When Ba₄S₃O (C2/m) is calculated with r2SCAN+rVV10, the hole mass (harmonic mean over directions) is 0.589 m_e. When AgCuPbSiTe₄ (I4̄) is calculated with r2SCAN+rVV10, the hole mass (harmonic mean over directions) is 0.350 m_e. When KNaBa2Br6 (R3) is calculated with GGA-PBEsol (remark: doubtful), the hole mass (harmonic mean over directions) is 1.426 m_e. We ran LDA on Bi₃SbTe₄I₄ (P3m1) and found that its hole mass (harmonic mean over directions) is 0.580 m_e, its shear modulus (Hill average) is 14.95 GPa, its Young's modulus (Hill average) is 37.67 GPa, its elastic constant C11 is 56.46 GPa, its elastic constant C12 is 16.33 GPa and its elastic constant C13 is 16.03 GPa. We ran GGA-PBEsol on Al₆PSb₅ (Pmm2) and found that its hole mass (harmonic mean over directions) is 0.279 m_e, its shear modulus (Hill average) is 30.97 GPa, its Young's modulus (Hill average) is 78.80 GPa, its Poisson's ratio (Hill average) is 0.272 and its Vickers hardness (empirical estimate) is 4.677 GPa. When AgCdAlS₃ (Cm) is calculated with r2SCAN+SOC (remark: doubtful), the hole mass (harmonic mean over directions) is 1.200 m_e. We ran OFR2 on K2O (P42/mnm) (remark: doubtful) and found that its hole mass (harmonic mean over directions) is 3.990 m_e. We ran TASK on LiTiPdIn (F4̄3m) and found that its hole mass (harmonic mean over directions) is 0.874 m_e. When VCoSi (F4̄3m) is calculated with LDA, the hole mass (harmonic mean over directions) is 0.630 m_e, the shear modulus (Hill average) is 117.3 GPa, the Young's modulus (Hill average) is 299.3 GPa, the elastic constant C11 is 368.4 GPa and the elastic constant C12 is 148.8 GPa. We ran TASK on NaGaSbH (P3m1) and found that its hole mass (harmonic mean over directions) is 0.171 m_e. When BaSiSe₃ (C2/m) is calculated with r2SCAN+D4 (remark: doubtful), the hole mass (harmonic mean over directions) is 0.958 m_e. When LiAcPb₂Se₄ (I4/mmm) is calculated with GGA-PBEsol, the hole mass (harmonic mean over directions) is 0.112 m_e, the shear modulus (Hill average) is 24.47 GPa, the Young's modulus (Hill average) is 62.90 GPa, the elastic constant C11 is 129.6 GPa and the elastic constant C12 is 14.44 GPa.